hydroxylated wurtzite ZnO(0001), with 5.6 bridging OH per nm², surface Zn atom (bonded to 3 O; 1.4 Å below the adsorbate-free surface's top heavy atom) beside intact adsorbed SiH4, coverage 0.92 per nm² / r²SCAN ΔSCF on r²SCAN+rVV10 geometries (remark: its lab check passed, but had no case like this; the slab has an unscreened polarization field; the slab's own field lowers the top's lines by roughly 0.2 eV against the substrate's; at best metastable, as a reacted form is lower; a bond of the surface opens) / EB(Zn 2p3/2) − EB(substrate Zn 2p3/2): 0.50 eV / initial-state part of BE(Zn 2p3/2) − BE(substrate Zn 2p3/2): 0.64 eV